Calculated properties

We ran PET-OMAD-S (machine-learned potential) on a neutral vacancy on the Sc sublattice in L12 scandium trialuminide in No. 221 (32-atom simulation cell, Sc-rich chemical potentials) and found that its formation energy E_f is 2.54 eV.
We ran DFT (PBEsol) on a (0001) slab of trilithium bismuthide in No. 194 (16.9-Å-thick slab) and found that its computed energy gap is 0.59 eV. When bulk Li3Bi (Fm-3m) is measured, the band gap is 0.7 eV (thermal gap).
When the (100) surface of GaAl2P2N in Imm2 (7.2 Å film) is calculated with DFT-LDA, the computed energy gap is 0.61 eV.
When a substitutional As impurity at the P site in BaMn₂P₂ in No. 139 (on 1 of 10 sublattice sites) is calculated with revPBE (remark: doubtful: it includes the strain energy of another functional's geometry), the substitution energy is 0.76 eV.
When a (010) slab of SiGe₂N₄ in No. 11 (4.5-Å-thick slab) is calculated with DFT (PBEsol), the γ_surf is 2.47 J m⁻².
We ran PBE+D3 on MgCdZn2O4 in R3m and found that its Hill shear modulus is 25.11 GPa, its isotropic Young's modulus in the Voigt–Reuss–Hill (VRH) scheme is 69.93 GPa, its elastic stiffness c11 is 152.9 GPa and its elastic stiffness c12 is 80.53 GPa.
When the (100) surface of GaPO4 in I-4 (9.9 Å film) is calculated with HSE06@PBE, the VBM depth below vacuum is 9.87 eV.
When a (100) slab of CaPd₂As₂ in No. 139 (6.4-Å-thick slab) is calculated with DFT (PBEsol), the γ_surf is 0.94 J m⁻².
When a neutral vacancy on the Ba sublattice in BaSrTiO₄ in No. 107 (35-site supercell) is calculated with DFT (PBEsol), the total spin magnetic moment of the cell is 2 μ_B and the maximum spin magnetic moment on a single atom is 0.143 μ_B.
We ran DFT (PBE) on In₂GaAsSb₂ in No. 44 and found that its formation energy from the elements is -0.16 eV/atom.
When a (001) slab of baddeleyite-type TaNO (10.1-Å-thick slab) is calculated with vdW-DF-cx, the computed energy gap is 1.76 eV. In experiments on bulk TaNO (P21/c), the band gap is 2.4 eV.
We ran vdW-DF-cx on FePtNi2 in Pmmm and found that its density of electronic states g(E) within roughly 0.2 eV on either side of the Fermi level is 1.036 states/eV per atom, its avg. Fermi velocity v_F is 2.746 10⁵ m/s, its spin polarization around the Fermi energy is -51.82 % and its maximum spin magnetic moment on a single atom is 2.808 μ_B.
We ran DFT (PBEsol) on a (010) slab of brookite (titania) (13.8-Å-thick slab) and found that its average nearest-neighbor distance is 1.870 angstrom, its separation of the film's two opposite outermost atomic planes is 13.42 angstrom and its shortest interatomic distance is 1.789 angstrom.
When ordered In₀.₇₅Ga₀.₂₅Se in No. 8 is calculated with PBE+D4, the hole conductivity effective mass (directional harmonic mean) is 0.117 mₑ.
We ran DFT (PBE) on ordered MgS₀.₅Se₀.₅ in No. 160 and found that its unit cell dimension a is 4.128 angstrom, its c-axis length is 40.53 angstrom, its theoretical density is 2.660 g cm⁻³, its average nearest-neighbor distance is 2.505 angstrom and its shortest interatomic distance is 2.464 angstrom.
When a sheet of GeCr2SiTe6 in R3 (2 layers) is calculated with rVV10, the average nearest-neighbor distance is 2.595 angstrom, the thickness between the outermost atoms is 10.42 angstrom and the average spacing between neighboring layers is 6.931 angstrom.